First-principles data

compound & space group & system & functional & remark & result \\
\hline
Si$_{28}$B$_6$P$_4$O$_{75}$ glass (a borophosphosilicate with Si, B and P in the atomic proportions 14:3:2) & - & reaction P-O + HBr → P-Br + H-O of one molecule with one P-O bond, at one 1.56 Å bond picked as typical, with the attacked P bonded to 4 O, and the leaving O to 1 P and 1 Si at an angle of 143° to the bond & PBE0-D3(BJ) on r2SCAN+rVV10 geometries & the same calculation in r2SCAN+rVV10 missed its lab check on reaction energies; the glass is a bond-switching model; other bonds change too; includes a lasting rearrangement of the glass & reaction energy (from the free gas and the empty glass, negative if favourable) 1.09 eV \\
slab model of the antipolar orthorhombic Pbca HfO$_2$ (001) surface (free-standing, 6 cation layers) & - & indexed on a 10.0 × 5.2 × 5.0 Å cell, bare, doped with 1 Si for Hf per 52 Å² cell, dopants in the outermost cation layer & r2SCAN+rVV10 & not checked against measurements & solution energy (taking up α-cristobalite and giving off monoclinic HfO2) -0.431 eV per Si; change on doping in the vacuum-level step (face near the dopants minus far face) -1.34 eV \\
single adatom of Bi at a step of type A (square microfacet) on Ni(111) & - & - & r2SCAN+rVV10 & this method missed its lab check on barriers & hopping barrier on the upper terrace 0.124 eV; hopping barrier along the step's foot 0.283 eV; barrier for descending the step by a hop, from its upper edge 0.519 eV; Ehrlich-Schwoebel barrier by a hop (descent saddle less terrace saddle) 0.531 eV; barrier for descending the step by exchange, from its upper edge 0.477 eV; Ehrlich-Schwoebel barrier by exchange (descent saddle less terrace saddle) 0.489 eV \\
Ru(0001) with one hcp-bound O atom per four top-layer Ru atoms (2×2 periodicity) & - & N atom (in C8H20N2Si; bonded to 2 C and Si) of reacted SiH2(NEt2)2 (split into C8H20N2Si (on O and Ru) and 2 × H (on Ru)), coverage 0.57 per nm² & r2SCAN+rVV10 & other products may be lower & shortest bond length N-C 1.46 Å; longest bond length N-C 1.47 Å; bond length N-Si 1.72 Å; height above the adsorbate-free surface's top heavy atom 2.2 Å \\
(110) face of Si with one Si–H bond per top-layer atom & - & ordered monolayer of the alkene C14H28 (Si-H* + R-CH=CH2 → Si-CH2CH2R*, R = dodecyl), 3.19 molecules per nm², 2 per cell & BEEF-vdW on rev-vdW-DF2 geometries & this kind of calculation missed its lab check; such changes were mostly too negative & change in work function on coating (the step in the vacuum level, with no band bending) -0.52 eV \\
near-interfacial V_Si center in a Si$_2$N$_2$O-on-Si(001) stack & - & 5.2 Å into the Si from interface 1, at a site bonded to 4 Si & HISS & one site in one model; a nearby site is lower; a lower state of another sort isn't counted; the same calculation in HSE06 missed its lab check & transition level above valence band of Si (0/-1) 1.18 eV \\
amorphous-phase Nb$_2$O$_5$ & - & reaction Nb-O + H2S → Nb-SH + H-O of one molecule with one Nb-O bond, at one 3.39 Å bond picked for a low transition state, with the attacked Nb bonded to 5 O, and the leaving O to 2 Nb at angles of 113° and 134° to the bond & PBE0-D3(BJ) on r2SCAN+rVV10 geometries & barely checked against measurements; a learned potential made the glass; other bonds change too; probably about 0.2 eV too low, to judge by coupled cluster on molecules; the search is unsure in glasses with a metal; the attacked bond doesn't fully break; a higher saddle may lie on the way & activation barrier (from the molecule's lowest state beside the bond) 0.19 eV \\
CH$_3$CHCH(a) → CH$_2$CHCH(a) + H(a) on the Rh(100) facet & - & - & optB88-vdW//rev-vdW-DF2 & the same calculation in rev-vdW-DF2 missed its lab check & activation barrier from the adsorbed reactant 0.35 eV \\
o-phase Hf$_{0.5}$Zr$_{0.5}$O$_2$ MIM stack (TiN(111) electrodes, O excess of 5.6 atoms nm⁻²) & - & added F atom (bonded to 2 Hf at 2.08 to 2.25 Å and 1 Zr at 2.22 Å; 3.8 Å into the orthorhombic Hf0.5Zr0.5O2 from the electrode's outer plane that the polarization points towards) at F on O's site (3.8 Å into the orthorhombic Hf0.5Zr0.5O2 from the electrode's outer plane that the polarization points towards) in a stack & DFT (r2SCAN) & one small model of the interface; the oxide has a head-to-head domain wall & Bader charge of F (ground state) -0.81 e \\
bixbyite yttria & - & complex of an O-site vacancy and Al at the Y position, charge +1, spin 1/2, on the Y site with 6 O at a mean 2.28 Å, about C1 symmetry, nucleus: O with 4 Y at 2.21 to 2.35 Å, 2.21 Å from the atom with the most spin & r2SCAN on HSE06 geometries & in a test radical the isotropic part was over 25% off the all-electron value & isotropic ¹⁷O hyperfine coupling a -21.0 MHz; axial ¹⁷O hyperfine coupling b (A∥ = a + 2b) -4.79 MHz \\
CoFe (equiatomic iron-cobalt) & Pm$\bar{3}$m & in shear on (110) along [001], other stresses relaxed & DFT (PBEsol) & this method missed its lab check; in PBEsol an instability sets in before the peak & ideal shear strength (first peak of the true stress) 20.7 GPa; ratio of the ideal strength to the shear modulus 0.142 \\
CdF$_2$ (111) surface & - & ligand transfer F* + SiHCl(CH3)2 → Cl* + SiHF(CH3)2, which hands Cl to a top Cd atom (originally bonded to 7 F), 1.50 nm² cell & r2SCAN+rVV10 & - & zero-point correction to the activation barrier (from the adsorbed state) 0.00 eV; zero-point correction to the transition-state energy (relative to the separated reactants) 0.01 eV; zero-point correction to the adsorption energy before reaction 0.02 eV; zero-point correction to the reaction energy (from the separated reactants to the separated products) 0.01 eV \\
hydroxylated monoclinic HfO2(-111), with 2.3 terminal OH, 2.3 bridging OH and 2.3 H2O per nm² & - & reaction O-H* + MoO2Cl2 → O-MoO2Cl* + HCl (first ligand exchange), 1.31 nm² cell & r2SCAN+rVV10 & this method missed its lab check on barriers; other bonds change too; the saddle covers only part of the step & activation barrier (from the adsorbed state) 0.72 eV; transition-state energy (relative to the separated reactants) -1.60 eV; reverse barrier (from an intermediate) 0.83 eV; overall barrier (largest rise from any state to a later one, desorption included) 1.05 eV \\
amorphous In-Ga oxide (In:Ga = 3:1) & - & O atom (bonded to 2 In and 1 Ga; 3.97 Å from the defect) at interstitial H (charge -1; as H on metal; nearest metals Ga at 1.6 Å, Ga at 2.9 Å, In at 2.9 Å, In at 3.0 Å and Ga at 3.2 Å) & LAK on r2SCAN geometries & such values missed their lab check; a learned potential made the glass; usually not the lowest form at this charge & quadrupole coupling C_Q of ¹⁷O 4.94 MHz \\
amorphous In-Zn-O with In:Zn = 2:1 & - & O atom (bonded to 3 In and 1 Zn at 2.13 to 2.32 Å), defect-free, quenched sample 5 & LAK on r2SCAN geometries & such values missed their lab check; a learned potential made the glass & quadrupole coupling C_Q of ¹⁷O 4.17 MHz \\
polar o-HfO$_2$ with 6.25% of the cations replaced by Y and 1.56% of the O sites left vacant as compensation & - & clamped to the polar phase's (111) plane at +3% biaxial strain, in its own lowest orientation, one quasi-random Hf30Y2O63 cell & HSE06 on r2SCAN+rVV10 geometries & not checked against measurements & energy relative to the polar Pca21 film 0.0 meV per formula unit \\
beta-silicon nitride & - & P at the N position, 6h N site, charge -2, P relaxed off the site & hybrid DFT (HSE06) & its small supercell probably lowers the symmetry & distance from P to Si (the 2 nearest Si among the neighbors of P and of its starting site) 2.12 Å; stretching force constant between P and Si (the 2 nearest Si among the neighbors of P and of its starting site) 15.5 eV/Å²; distance from P to Si (the 3rd nearest Si among the neighbors of P and of its starting site) 2.15 Å; stretching force constant between P and Si (the 3rd nearest Si among the neighbors of P and of its starting site) 12.2 eV/Å² \\
CH3NCH adsorbed on Al/Cu-terminated θ-CuAl2(101) & - & - & optB88-vdW//rev-vdW-DF2 & the same calculation in rev-vdW-DF2 missed its lab check & formation energy (against CH4(g), NH3(g) and H2(g)) 1.98 eV \\
clean rutile TiO$_2$(110) slab & - & ordered monolayer of the sulfonic acid C12H26O3S (R-SO3H → RSO3* + H*, R = dodecyl, H* on a surface anion), 3.49 molecules per nm², 2 per cell & r2SCAN+rVV10 on rev-vdW-DF2 geometries & this kind of calculation missed its lab check; sensitive to the slab's thickness; such changes were mostly too negative & change in work function on coating (the step in the vacuum level, with no band bending) -0.88 eV \\
single Ge adatom on 1L-MoTe$_2$ & - & - & transition-state theory on r2SCAN+rVV10 & this method missed its lab check on barriers; functionals disagree on its spin; only a scale, as the barrier is under 3 kT & rate per path of hopping in the easiest direction (250 °C) 1.6e+10 s⁻¹; rate per path of hopping in the easiest direction (400 °C) 3.2e+10 s⁻¹ \\
reaction Al(C2H5)(MeCp)* → Al(C2H5)* + (MeCp)* on Al-terminated D023-ZrAl3(110) & - & - & rev-vdW-DF2 & this method missed its lab check; no saddle, as the path falls straight to the products; the top lies below the separated reactants or products & energy of the proposed path's top above the adsorbed reactant -0.06 eV \\
Ti2CN & I41/amd & Pd migration by the interstitial mechanism, an ordered alloy & DFT (r2SCAN) & - & Bader charge of Pd (in the lowest state) -0.75 e; magnetic moment of Pd (in the lowest state) 0 μB; relaxation volume (in the lowest state) 20.8 Å³; shortest Pd-C distance (in the lowest state) 2.07 Å; shortest Pd-Ti distance (in the lowest state) 2.35 Å \\
reaction Co(Me-amd)2(g) + 3/2 chd(g) → Co(s) + 13/2 C2H4(g) + 4 HCN(g) & - & Me-amd: N,N'-dimethylacetamidinate, chd: 1,3-cyclohexadiene & rev-vdW-DF2 & this method missed its lab check, putting depositions too far uphill & electronic reaction energy 7.68 eV; reaction free energy with each gas at 1 bar (200 °C) 0.91 eV; reaction free energy with each gas at 1 bar (300 °C) -0.34 eV; reaction free energy with each gas at 1 bar (400 °C) -1.59 eV \\
otherwise adsorbate-free InN(10$\bar{1}$0) surface & - & reaction Ga(CH3)2* + H* → GaCH3* + CH4(g) (elimination from an adsorbed fragment; the group's CH3 leaves with the other site's H) at two bonded surface atoms (In-H and N-Ga(CH3)2), 1.61 nm² cell & HSE06-D3(BJ)//r2SCAN+rVV10 & not checked against measurements; a carrier lies partly on the slab's underside; the surface rearranged as it relaxed & activation barrier 2.01 eV \\